Calculated properties

Crystal & Symmetry & Case & Functional & Remark & Result \\
\hline
CdInPSe & R3m & - & DD-r2SCANH with spin-orbit coupling & - & energy by which the lowest direct gap exceeds the band gap with the DD-r2SCANH functional 0.00 eV \\
(10-1)-oriented ScTi5N4 surface & C2/m & - & DFT-r2SCAN & - & E_surf 2.3 J/m² \\
Ni2GaGe3 & R3m & - & DFT-r2SCAN & - & elastic shear modulus 45 GPa; tensile modulus 120 GPa \\
PrCoGe2 & Cmcm & (131) surface & DFT-r2SCAN & - & work function 3.9 eV \\
PrErS3 & P21/m & - & DFT-r2SCAN & 4f moments left out & magnetic moment per atom 0.0 μ_B/atom \\
(210)-oriented LaMgSn surface & Pnma & - & DFT-r2SCAN & - & E_surf 0.8 J/m² \\
CdZn3Sn4N8 & P1 & - & DFT-HSE06 & - & calculated E_gap 1.2 eV \\
Sr3Lu2Si3O12 & Ia-3d & - & DFT-r2SCAN & - & atomic volume 13 Å^3/atom \\